Simulation summary

Task: estimate the HSE06-D3(BJ)//r2SCAN+rVV10 result for the reaction Sc* + 3 F* + 3 Ga(NMe2)3(g) → Sc vacancy + Sc(NMe2)3(g) + 3 GaF(NMe2)2(g) at a top Sc atom (originally bonded to 6 F) on sixfold-coordinated site on ScF3(100) (1.62 nm² slab cell) (remark: r2SCAN+rVV10 missed its lab check on which materials etch; includes a rearrangement of the surface; the vacancy's form may be peculiar to r2SCAN+rVV10).
Answer: ΔE_overall per atom removed 6.95 eV

Task: estimate the ωB97M-V//r2SCAN+rVV10 result for the etch reaction PbF2(s) + pyridine(g) → PbF2(py)(g) (py = pyridine) of bulk PbF2 in Fm-3m (remark: only r2SCAN+rVV10 has a lab check's verdict).
Answer: ΔE_overall per atom removed 1.59 eV

Task: estimate the HSE06-D3(BJ)//r2SCAN+rVV10 result for the reaction Hf* + 4 F* + 3 HNMe2(g) → Hf vacancy + HfF(NMe2)3(g) + 3 HF(g) at a top Hf atom (originally bonded to 6 F) on HfF4 (-111) (1.78 nm² slab cell) (remark: r2SCAN+rVV10 missed its lab check on which materials etch).
Answer: ΔE_overall per atom removed 6.06 eV

Task: estimate the ωB97M-V//r2SCAN+rVV10 result for the reaction Mn* + 2 Cl* + PEt3(g) → Mn vacancy + MnCl2(PEt3)(g) at a top Mn atom (originally bonded to 5 Cl) on MnCl2 (10-14) (1.58 nm² slab cell) (remark: not checked against measurements).
Answer: ΔE_overall per atom removed 1.84 eV

Task: estimate the r2SCAN+rVV10 result for the reaction Hf* + 4 F* + 4 SiBr4(g) → Hf vacancy + HfBr4(g) + 4 SiFBr3(g) at a top Hf atom (originally bonded to 6 F; already out on the surface, 6.3 Å from its lattice site) on fluorinated monoclinic HfO2(-111), with 18.3 F per nm² (in a rebuilt form of the surface, 1.31 nm² cell) (remark: this method missed its lab check on which materials etch; the surface has many rebuilt forms, and lower ones may exist; the surface is metastable, as it has a lower form).
Answer: ΔE_overall per atom removed 1.16 eV

Task: estimate the rev-vdW-DF2//r2SCAN+rVV10 result for the reaction Al* + 3 F* + 2 N2H4(g) → Al vacancy + AlF3(N2H4)2(g) at a top Al atom (originally bonded to 3 O and 3 F) on fluorine-passivated α-Al2O3(0001) with 15.3 fluorine atoms per nm² (1.37 nm² slab cell) (remark: not checked against measurements).
Answer: ΔE_overall per atom removed 1.32 eV

Q: What does RPBE//r2SCAN+rVV10 give for the reaction Fe* + 2 Cl* + pyridine(g) → Fe vacancy + FeCl2(py)(g) (py = pyridine) at a top Fe atom (originally bonded to 5 Cl) on FeCl2 (10-14) (1.50 nm² slab cell) (remark: not checked against measurements; includes a rearrangement of the surface; its electronic state is in doubt; the vacancy's form may be peculiar to r2SCAN+rVV10)?
A: The ΔE_overall per atom removed is -0.79 eV.

Q: What does r2SCAN+rVV10 give for the reaction Mg* + 2 CH3SH(g) → Mg vacancy holding 2 H + Mg(SCH3)2(g) at a top Mg atom (originally bonded to 5 O) on MgO (100) surface, no adsorbates (1.41 nm² slab cell) (remark: this method missed its lab check on which materials etch)?
A: The ΔE_overall per atom removed is 2.90 eV.

Task: estimate the rev-vdW-DF2//r2SCAN+rVV10 result for the reaction Ga* + 3 F* + 2 C2H6(g) → Ga vacancy + GaF(C2H5)2(g) + 2 HF(g) at a top Ga atom (originally bonded to 5 F) on amorphous GaF3 (1.39 nm² cell) (remark: r2SCAN+rVV10 missed its lab check on which materials etch; one site of one small amorphous model).
Answer: ΔE_overall per atom removed 4.04 eV

Q: What does rev-vdW-DF2//r2SCAN+rVV10 give for the reaction Ni* + 2 Htfac(g) → Ni vacancy holding 2 H + Ni(tfac)2(g) (tfac = trifluoroacetylacetonate) at a top Ni atom (originally bonded to 5 O) on NiO (100) surface, no adsorbates (1.38 nm² slab cell) (remark: r2SCAN+rVV10 missed its lab check on which materials etch; another spin state is close in energy)?
A: The ΔE_overall per atom removed is -0.75 eV.

Q: What does HSE06-D3(BJ)//r2SCAN+rVV10 give for the reaction Sn* + 4 F* + 2 CH3SH(g) → Sn vacancy + SnF2(SCH3)2(g) + 2 HF(g) at a top Sn atom (originally bonded to 6 F) on SnF4 (001) (1.65 nm² slab cell) (remark: r2SCAN+rVV10 missed its lab check on which materials etch)?
A: The ΔE_overall per atom removed is 3.30 eV.

Q: What does r2SCAN+rVV10 give for the etch reaction LaCl3(s) + 2 THF(g) → LaCl3(THF)2(g) of crystalline LaCl3 in P63/m?
A: The ΔE_overall per atom removed is 1.07 eV.

Q: What does RPBE//r2SCAN+rVV10 give for the reaction Zr* + 4 F* + HBr(g) → ZrF3Br(g) + HF(g) at the added Zr atom (originally bonded to 6 F) on β-ZrF4(100) with one extra ZrF4 unit (1.54 nm² slab cell) (remark: r2SCAN+rVV10 missed its lab check on which materials etch)?
A: The ΔE_overall per atom removed is 0.02 eV.

Task: estimate the RPBE//r2SCAN+rVV10 result for the reaction Ba* + 2 F* + 2 HNMe2(g) → Ba vacancy + Ba(NMe2)2(g) + 2 HF(g) at a top Ba atom (originally bonded to 7 F) on BaF2 (111) (1.48 nm² slab cell) (remark: r2SCAN+rVV10 missed its lab check on which materials etch).
Answer: ΔE_overall per atom removed 7.72 eV

Q: What does rev-vdW-DF2//r2SCAN+rVV10 give for the reaction Ge* + 4 Hacac(g) → Ge vacancy holding 4 H + Ge(acac)4(g) at a top Ge atom (originally bonded to 5 O) on bare r-GeO2(110) (r = rutile) (1.43 nm² slab cell) (remark: r2SCAN+rVV10 missed its lab check on which materials etch; sensitive to the slab's thickness)?
A: The ΔE_overall per atom removed is -0.63 eV.

Task: estimate the RPBE//r2SCAN+rVV10 result for the reaction Co* + 2 F* + Hacac(g) → Co vacancy + CoF(acac)(g) + HF(g) at a top Co atom (originally bonded to 5 F) on CoF2(110) (1.25 nm² cell) (remark: r2SCAN+rVV10 missed its lab check on which materials etch; its electronic state is in doubt).
Answer: ΔE_overall per atom removed 1.31 eV